DFT results

Crystal & Symmetry & Case & Theory & Remark & Result \\
\hline
NbTaSc$_{2}$O$_{8}$ & P2 & uniaxial strain ε = +2.4% along [100] & PBEsol & - & unit cell dimension a 4.923 Å; lattice parameter b 5.609 Å; cell parameter along the c axis 5.048 Å; theoretical density 5.859 g/cm³; mean nearest-neighbour distance 1.951 Å; shortest Ta–neighbor distance in the first coordination shell 1.904 Å \\
PdSe2 & P63/mmc & at 3 GPa & PBE & doubtful: it includes the strain energy of another functional's geometry & relative enthalpy (1T phase taken as zero) 251.5 meV atom⁻¹ \\